compound	system	functional	remark	result
gaseous SnHBr	name: bromohydridotin	ωB97M-V//ωB97X-D3(BJ)	-	Sn(5p) character of the attached electron's orbital at the anion's equilibrium geometry 93 %; Br(4p) character of the attached electron's orbital at the anion's equilibrium geometry 6 %; RMS radius of the excess-electron orbital in the relaxed anion 2.1 angstrom
gaseous SnMe(OH)3	name: trihydroxo(methyl)tin	ωB97M-V//ωB97X-D3(BJ)	-	Sn(5p) character of the attached electron's orbital at the anion's equilibrium geometry 32 %; O(2p) character of the attached electron's orbital at the anion's equilibrium geometry 24 %; Sn(5s) character of the attached electron's orbital at the anion's equilibrium geometry 24 %; C(2p) character of the attached electron's orbital at the anion's equilibrium geometry 5 %; share of the attached electron's orbital in the relaxed anion not accounted for by the isolated atoms' occupied shells 7 %; RMS radius of the excess-electron orbital in the relaxed anion 2.1 angstrom
gaseous SnMe3(NC4H8)	name: trimethyl(pyrrolidino)tin	ωB97M-V//ωB97X-D3(BJ)	the ion is at best metastable	Sn(5p) character of the attached electron's orbital at the anion's equilibrium geometry 36 %; Sn(5s) character of the attached electron's orbital at the anion's equilibrium geometry 16 %; N(2p) character of the attached electron's orbital at the anion's equilibrium geometry 14 %; C(2p) character of the attached electron's orbital at the anion's equilibrium geometry 13 %; H(1s) character of the attached electron's orbital at the anion's equilibrium geometry 6 %; C(2s) character of the attached electron's orbital at the anion's equilibrium geometry 5 %
gaseous SnH3(vinyl)	name: trihydrido(vinyl)tin	ωB97M-V//ωB97X-D3(BJ)	the ion is at best metastable	Sn(5p) character of the attached electron's orbital at the anion's equilibrium geometry 37 %; H(1s) character of the attached electron's orbital at the anion's equilibrium geometry 20 %; C(2p) character of the attached electron's orbital at the anion's equilibrium geometry 16 %; Sn(5s) character of the attached electron's orbital at the anion's equilibrium geometry 14 %; C(2s) character of the attached electron's orbital at the anion's equilibrium geometry 6 %; share of the attached electron's orbital in the relaxed anion not accounted for by the isolated atoms' occupied shells 6 %
gaseous SnH3(SiMe3)	name: trihydrido(trimethylsilyl)tin	ωB97M-V//ωB97X-D3(BJ)	the ion is at best metastable	Sn(5p) character of the attached electron's orbital at the anion's equilibrium geometry 26 %; H(1s) character of the attached electron's orbital at the anion's equilibrium geometry 21 %; Si(3p) character of the attached electron's orbital at the anion's equilibrium geometry 18 %; Sn(5s) character of the attached electron's orbital at the anion's equilibrium geometry 12 %; Si(3s) character of the attached electron's orbital at the anion's equilibrium geometry 10 %; share of the attached electron's orbital in the relaxed anion not accounted for by the isolated atoms' occupied shells 7 %
gaseous SnCl(OH)	name: chloro(hydroxo)tin	ωB97M-V//ωB97X-D3(BJ)	-	Sn(5p) character of the attached electron's orbital at the anion's equilibrium geometry 87 %; O(2p) character of the attached electron's orbital at the anion's equilibrium geometry 6 %; RMS radius of the excess-electron orbital in the relaxed anion 2.1 angstrom